clean Mo(110), ordered monolayer of the thiol C11H25NS (R-SH → RS* + ½ H2, R = 11-aminoundecyl), 4.77 molecules per nm², 1 per cell by rev-vdW-DF2 (remark: not checked against measurements) → grafting energy per molecule from the vapour onto the ungrafted surface (favourable when negative) -3.40 eV, area-normalised energy of reaction between the uncoated substrate and the vapour (negative when exothermic) -16.2 eV/nm², work function Φ of the uncoated substrate 4.83 eV